First-principles data

Calculations on ring opening of adsorbed cyclo[C(O)CCCHCHCH] to CCCHCHCHCO* on Ir(100) with optB88-vdW//rev-vdW-DF2 (remark: the same calculation in rev-vdW-DF2 missed its lab check) yield an activation barrier from the adsorbed reactant of 0.74 eV.

With rev-vdW-DF2, we obtain for the reaction Rh(EtCp)(chd)* → Rh(cyclo[CH2CHCHCHCHCH])(EtCp)* + H* on Rh(211) precovered with 1.1 (EtCp) per nm² (1.78 nm² cell, chd: 1,3-cyclohexadiene) (remark: this method missed its lab check on clean surfaces' barriers; an adsorbate's ring lies on the surface, and has nearly left its metal) an activation barrier from the adsorbed reactant of 0.57 eV.

With rev-vdW-DF2, we obtain for the dissociation of adsorbed Mo(NH)I3 into adsorbed MoNI3 and H on Mo/N-terminated β-Mo2N(001) (remark: this method missed its lab check; the program warned about an electronic state; further bonds break past the saddle) an activation barrier from the adsorbed reactant of 1.02 eV.

With rev-vdW-DF2, we obtain for loss of one O atom from adsorbed CH3C(O)CHC(CH2)O to the surface, forming CH3CCHC(CH2)O* and O*, on Al-terminated NiAl(100) (remark: this method missed its lab check) an activation barrier from the adsorbed reactant of 0.51 eV.